Computed values

Crystal  Symmetry  Case  Theory  Remark  Result
hafnon (hafnium orthosilicate)  -  tin replacing silicon  r2SCAN with HSE06 band edges  such peaks were too low in GaN  peak photon energy emitted if hole capture by the -2 charge state is radiative 3.80 eV
two-atom system of uncharged Sc and Kr in free space  -  lowest electronic state found, relative to the separate atoms  scalar-relativistic PBE0  not checked against measurements  energy relative to the separated atoms at R = 3.25 Å 0.136 eV; energy relative to the separated atoms at R = 3.5 Å 0.074 eV
baddeleyite-type hafnia  -  fluorine at an interstitial site  r²SCAN  -  Bader charge on F for defect charge state q = -1 -0.80 e
Rh(111) bearing an acac adlayer  -  1.01 nm² cell, acac: acetylacetonate  optB88-vdW//rev-vdW-DF2  not checked against measurements  ΔEf per adsorbate at θ = 1.0 nm⁻² (ref. CH4(g), H2O(g), H2(g)) 4.01 eV; ΔEf per adsorbate at θ = 2.0 nm⁻² (ref. CH4(g), H2O(g), H2(g)) 3.90 eV; ΔEf per adsorbate at θ = 3.0 nm⁻² (ref. CH4(g), H2O(g), H2(g)) 4.19 eV; ΔEf per adsorbate at θ = 4.0 nm⁻² (ref. CH4(g), H2O(g), H2(g)) 4.62 eV; ΔEf per adsorbate at θ = 5.0 nm⁻² (ref. CH4(g), H2O(g), H2(g)) 4.92 eV
Mo-site Si at the symmetric tilt grain boundary with (114) boundary plane and [1-10] tilt axis in C11b MoSi2  -  one antisite atom per 0.81 nm²  r²SCAN  not checked against measurements; the host has moments that may be an artifact; the fracture surfaces are metastable  Rice-Wang Δ(2γ_int) per antisite atom, negative if embrittling, for the as-cleaved site of the antisite atom -3.49 eV; change in the work of separation per area (antisite atom left where the cleavage finds it) -0.69 J/m²; free-surface segregation energy from a substitutional site in bulk MoSi2 (negative if bound) (antisite atom left where the cleavage finds it) -6.27 eV
an isolated pair of neutral Be and I atoms  -  lowest electronic state found, classical scattering by the repulsive part of the potential, by centre-of-mass energy  scalar-relativistic MP2  not checked against measurements  σMT(E = 100 eV) 2.71 Å²; σMT(E = 300 eV) 1.43 Å²; σMT(E = 1000 eV) 0.626 Å²
ScHBr2* + H* → ScBr2* + H2* on Al3Sc(111) (Al/Sc termination)  -  -  rev-vdW-DF2  the saddle is only one stage's, and another may be higher; DFT didn't follow the whole path  stretched Sc-H bond length in the TS geometry (bond breaking) 2.05 Å; H–H distance at the transition state (forming bond) 1.03 Å; ν_imag of the transition state (magnitude, slab frozen) 588 cm^-1; q_ads(TS), net Bader charge -0.65 e; ZPVE correction to the forward barrier height -0.04 eV
Pt-substituted TaSi2(10-12) (Si-terminated, one Si → Pt, site depth 1.9 Å)  -  -  rev-vdW-DF2  this method missed its lab check on pure metals  substitution energy E_sub (Pt on the Si site, elemental solid reference states) 0.58 eV; energy of the impurity at this site relative to the same kind of site 4.2 Å deep (negative means more stable here) -0.34 eV
gas-phase negative ion formation via e⁻ + GaCl2Br → GaCl2 + Br⁻  -  -  B2GP-PLYP-D3(BJ)//ωB97X-D3(BJ)  not checked against measurements  thermochemical onset at 0 K 0.32 eV
indium(III) arsenide  F-43m, No. 216  intrinsic SF on (111), with 2×10²⁰ free electrons per cm³  r²SCAN  -  excess volume per unit fault area, ΔV/A 0.017 Å
wurtzite AlN  P63mc  Al on N's site, charge -1, spin 1/2, about Cs symmetry, nucleus: N with 4 Al at 1.86 to 1.91 Å, 3.15 Å from the atom with the most spin, mean of 2 alike  PBEsol on HSE06 geometries  the sign means little, as η is near 1  e²Qq/h (¹⁴N) 0.38 MHz
amorphous InGaZnO_x (In/Ga/Zn molar ratio 5/1/6)  -  O atom (bonded to 2 In and 2 Zn; 3.16 Å from the defect) at an O vacancy (charge 0; the missing O was bonded to 3 In and 1 Zn; nearest metals In at 1.5 Å, Zn at 1.8 Å, In at 2.3 Å, In at 2.9 Å and Zn at 3.3 Å)  HSE06 on r2SCAN geometries  such values missed their lab check; a learned potential made the glass  ¹⁷O quadrupole coupling C_Q (eQV_zz/h) -3.03 MHz